formula	symmetry	theory	result
KY₃Ag₂Se₆	C2/m, No. 12	r2SCAN+rVV10	Bader partial charge averaged over K sites 0.78 e; Bader partial charge averaged over Ag sites 0.42 e; Bader partial charge averaged over Y sites 1.96 e; Bader partial charge averaged over Se sites -1.25 e
Sc₅RuAl₄	P4/mmm, No. 123	r2SCAN	compression modulus 92 GPa
SrSeO₃ (strontium selenite)	P2₁/c, No. 14	r2SCAN	electron DOS effective mass 2.6 m_e; effective DOS N_c (T = 300 K) 1e+20 cm^-3; energy difference between the first and second conduction bands 0.17 eV; m_h* 5.8 m_e; density of states effective mass of holes 15 m_e; effective density of states at the valence band edge at 300 K 1.4e+21 cm^-3
C₄H₈CaO₁₀P₂	P2/c, No. 13	r2SCAN+rVV10	slope of E_g versus pressure -37.5 meV/GPa; theoretical V(dE_g/dV) 1.01 eV; theoretical change in the smallest direct energy gap per unit volumetric strain 0.78 eV; bulk modulus B 27.0 GPa
Zr₂CuGe₂	C2/m, No. 12	r2SCAN	elastic constant C44 106 GPa; elastic constant C55 71.9 GPa; elastic constant C66 90.3 GPa; elastic constant C15 -1.0 GPa; elastic constant C25 2.4 GPa; elastic constant C35 0.7 GPa
SbSe₆IF₆	P2/c, No. 13	HSE06	theoretical E_gap 2.28 eV
C₁₆H₂₀CuN₁₄	P1̄, No. 2	r2SCAN+rVV10 shifted to the HSE06 gap	energy at which direct absorption first reaches 1 per micrometre 4.02 eV; theoretical offset of the absorption onset above the band gap 0.27 eV; energy at which direct absorption first reaches 10 per micrometre 4.49 eV; α at 589 nm (direct transitions only) 0.00 per μm; ideal solar cell efficiency for a 0.5 μm thick absorber with direct absorption only 0.1 %
FrGd₂CuS₄	Cmcm, No. 63	r2SCAN+rVV10	formation energy relative to the convex hull 0.0 meV atom⁻¹; density 6.09 g/cm^3; SOC-corrected formation energy -1.868 eV atom⁻¹